2,2,6,6-tetramethyl-3,5-heptanedione (enol) adsorbed on amorphous SiO2 with 2.1 OSiMe3 and 2.1 OH per nm², coverage 0.69 per nm², intact / r2SCAN+rVV10 (remark: distant slab atoms move, so it may depend on the cell's size; one small patch, and a learned potential made the glass; the surface is metastable, as it has a lower form; at best metastable, as a reacted form is lower in r2SCAN+rVV10) / deformation energy of the substrate 0.22 eV / molecular deformation energy on adsorption 0.02 eV / adsorbate-surface interaction energy E_int at the adsorbed geometry -1.13 eV / non-local van der Waals contribution to the adsorption energy -0.61 eV